How well do first-principles methods describe dysprosium aluminum garnet (Dy3Al5O12)?

Density
- experiment: 6.2 g/cm³ (garnet)
- experiment: 6.193 g/cm³ (garnet)
- experiment: 6.19 g/cm³ (garnet)
- experiment: 6.15 g/cm³ (garnet)
- calculated, DFT (r2SCAN): 6.26 g/cm³
- calculated, HSE06+D3: 6.42 g/cm³
- calculated, HSEsol: 6.4 g/cm³